First-principles data

## NV⁻ in 3C-SiC with side C and back Sn at (+0.5, +0.5, 0)% strain
PBE spin-spin tensor results
zero-field splitting D: 1125 MHz
zero-field splitting parameter E: 696 MHz

## NV⁻ + Si(side) in a diamond host with lattice strain (−1.4%, +0.4%, +1%)
PBE spin-spin tensor results
zero-field splitting D: 3181 MHz
zero-field splitting parameter E: 363 MHz